| formula | symmetry | case | functional | remark | result |
|---|---|---|---|---|---|
| B interstitial at the Σ5 (310)[001] symmetric tilt grain boundary in CsCl-type RuAl | - | one solute per 0.84 nm² of boundary area | RPBE | not checked against measurements | Rice-Wang change in the work of separation per solute atom (negative if embrittling) (solute at its most stable site on either fracture surface) -0.04 eV |
| NiF2 surface with (110) orientation | - | reaction NiI* + F* + HI(g) → NiI2* + HF(g) at a top Ni atom (originally bonded to 5 F), 1.20 nm² supercell | r2SCAN+rVV10 | not checked against measurements | reaction energy of the ligand's uptake 0.87 eV |
| single O atom inserted into amorphous Ti38B25N37 | - | averaged over structural models | DFT (r2SCAN) | not checked against measurements; a cell of the glass isn't fully settled; a most stable site has a host atom moved to another place, and a lower one may have been missed; a site's energy may be too low, if the glass itself settled; a learned potential made the glass | zero-point correction to the solution energy at the most stable site (from triplet O2 gas) 0.03 eV |
| Si–O bond cleavage in Si(OH)3-OTi(OH)3 (titanium silicate cluster model) by HF2⁻ in aqueous solution | - | 3 additional explicit water molecules, 1 M etchant, associative mechanism | LC-ωPBE-D3(BJ)/SMD//B3LYP-D4 | this method missed its lab check; the metal has fewer neighbors than in many solids, so may react far more easily than its film; the metal may hold too few waters; forms with a further bridge, which can be much lower, were left out | Gibbs energy barrier at 25 °C (largest rise from the reactants or any minimum reached first) 39.0 kJ/mol; log10 of the Eyring rate per bond in s⁻¹ (25 °C, 1 mol/L of etchant) 6.0 |
| Mo3Si | Pm-3n | Ar migration by the interstitial mechanism | r2SCAN + harmonic transition-state theory | not checked against measurements; the small cell strains the interstitial, raising its energy; most of the impurity would be trapped at vacancies, so a measured diffusivity would be lower | log10 of the diffusivity in m²/s (100 °C) -11.4; log10 of the diffusivity in m²/s (400 °C) -9.3; log10 of the diffusivity in m²/s (800 °C) -8.3; activation energy of diffusion (Arrhenius slope at 400 °C) 0.35 eV; log10 of the diffusion prefactor D0 in m²/s (400 °C) -6.7 |
| hexagonal gallium(III) nitride | - | Ca–Cd defect pair (Ca(Ga)–Cd(Ga)), lowest-energy structure taken separately for each charge | DD-r2SCAN | the spin is unsure; not checked against measurements | transition level above valence band (0/-1) 0.69 eV; pressure coefficient of the transition level's height above the valence band (0/-1) -2 meV/GPa; pressure coefficient of the transition level's depth below the conduction band (0/-1) 40 meV/GPa |
| Re_4 on clean monoclinic HfO2(-111) | - | most favorable adsorption geometry found, cluster unreacted with the surface | DFT (PBEsol) | the same calculation in r2SCAN+rVV10 missed its lab check; rests on an intact structure that is metastable against reacting with the surface | binding energy per atom against isolated adatoms (positive if bound) 2.84 eV; energy to detach one atom as an isolated adatom 4.16 eV; energy per atom relative to the bulk metal 3.23 eV; binding energy per atom against free atoms (positive if bound) 5.56 eV; energy to split into adsorbed clusters of 2 and 2 atoms 4.99 eV |
| Si2N2O (amorphous) | - | reaction Si-N + HCl → Si-Cl + H-N of one molecule with one Si-N bond, one site chosen for a low TS energy: bond length 1.72 Å, Si under attack bound to 1 O and 3 N, departing N bound to 3 Si at 87° and 122° from the bond | r2SCAN+rVV10 | a learned potential made the glass; the attacked bond doesn't fully break | zero-point correction to the reaction energy (from the free gas and the empty glass) 0.16 eV |
| GeS2 (amorphous) | - | one H2O molecule, at one cell's bottleneck, in a ring of 9 Ge and 9 S atoms, centred 2.72 Å from the nearest atom of the undisturbed glass, closest contact H to S 2.31 Å | r2SCAN on r2SCAN+rVV10 geometries | not checked against measurements; a learned potential made the glass; a lower path may be missing | barrier to permeation (highest point of the easiest path through the glass, relative to the free gas) -0.01 eV; barrier to diffusion (highest point of the easiest path through the glass, relative to the lowest site) 0.47 eV |
| gas-phase dissociation PMe2(OiPr)⁺ → PMe2⁺ + OiPr | - | - | ωB97M-V//ωB97X-D3(BJ) | not checked against measurements | dissociation energy at 0 K 3.89 eV |
| reaction SiN(CH3)2* → N(CH3)2* + Si* on Ru/Si-terminated CsCl-type RuSi(110) precovered with 6.2 C per nm² | - | supercell area of 0.97 nm² | optB88-vdW//rev-vdW-DF2 | the same calculation in rev-vdW-DF2 missed its lab check on clean surfaces' barriers; the saddle has no imaginary mode on a rigid slab; the surface itself rearranges; the layer rearranges into a higher form than its reference, and a lower one may exist; may include a further rebuilding of the surface; the barrier may be too low, as DFT didn't follow the whole path; the saddle is mainly another motion than the bond's breaking | energy of the transition state less that on the clean surface, both relative to the gas 0.47 eV |
| indium gallium oxide (amorphous, 2 In per 1 Ga) | - | O atom (bonded to 3 In; 2.07 Å from the defect) at an O vacancy holding two H (charge +2; as one H on metal and a hydroxyl; the missing O was bonded to 4 In; nearest metals In at 2.1 Å, In at 2.2 Å, In at 2.5 Å, In at 2.6 Å and Ga at 3.6 Å) | DFT (r2SCAN) | not checked against measurements; a learned potential made the glass; without the cell's charged background, about 0.2 eV higher per unit of positive charge; with the core hole its sign may differ | initial-state O 1s binding-energy shift (relative to its element's mean in the defect-free film) -0.42 eV; initial-state O 1s binding-energy shift (relative to the same atom without the defect) 0.22 eV |
| an O vacancy near the interface of HfO2 on GaN(0001) | - | 1.5 Å into the amorphous HfO2 from interface 2, the N face, (000-1), of GaN against HfO2, at a site bonded to 3 Hf | DFT (r2SCAN) | one site in one model; the defect moves or rebonds away from this site; the same calculation in HSE06 missed its lab check | effective correlation energy U (charge 0) 1.81 eV; effective correlation energy U (charge -1) -0.08 eV |
| 4H-silicon carbide | P6_3mc, no. 186 | F–vacancy defect pair (F(C)–V(C)), one C(h) and one C(k) site, total magnetic moment 0 μB in charge state +1 and 1 μB in charge state 0, metastable configuration for charge 0 | DFT (r2SCAN) | it has rearranged away from the named sites | mass-weighted displacement ΔQ between the charge states (+1/0) 1.32 amu^½ Å; largest displacement of an atom between the charge states (+1/0) 0.14 Å |
| magnesium aluminum oxide spinel | - | Sr incorporated on the Mg sublattice (Sr(Mg)) | hybrid DFT (HSE06) | a charge may not be stable | zero phonon line (electron capture at charge +1) 6.75 eV; relaxation energy (electron capture at charge +1) 1.30 eV; mean phonon energy (electron capture at charge +1) 82 meV; lower bound on the Huang Rhys factor (electron capture at charge +1) 15.8; classical barrier to nonradiative capture (electron capture at charge +1) 5.73 eV; emission peak if radiative (electron capture at charge +1) 5.46 eV |
| adsorbed atomic I on Si-terminated NbSi2(10-12) precovered with CH3O at 7.8 × 10¹⁴ cm⁻² | - | supercell area of 1.53 nm² | rev-vdW-DF2 | this method missed its lab check on clean surfaces; the surface itself rearranges | adsorption energy (negative if bound) -1.81 eV; change in adsorption energy from the clean surface (positive if weaker) 1.01 eV |